compound & symmetry & method & E$_{form}$ [eV/atom] \\
\hline
BeNaP & P$\bar{6}$m2 & r²SCAN & -0.57 \\